Calculated properties

| formula | symmetry | system | method | result |
|---|---|---|---|---|
| ordered GeTe$_{0.25}$Se$_{0.75}$ | R3m | - | r2SCAN+rVV10 | energy of formation -0.13 eV per atom |
| MgGd$_{2}$GeO$_{6}$ (010) | P2$_{1}$/c | - | DFT-r2SCAN | surface energy 1.42 J/m² |
| Zr3Ni2Si3 | P-62m | - | DFT-r2SCAN | energy of formation -0.71 eV per atom |
| SnAc$_{2}$O | P3$_{1}$21 | - | DFT-r2SCAN | bulk modulus 53 GPa |
| Y$_{18}$O$_{18}$C$_{6}$N$_{12}$Te$_{2}$Se | P-31m | - | DFT-r2SCAN | volume 15.1 Å³ per atom |
| BeGeAs$_{2}$ | Pna2$_{1}$ | - | DFT-HSE06 | calculated band gap 1.09 eV |
| LaI$_{2}$ | P-3m1 | - | r2SCAN+D4 | energy of formation -1.60 eV per atom |
| Ni5Be4Si2 | Immm | (112) surface, no spin | DFT (LDA) | surface energy 2.27 J/m² |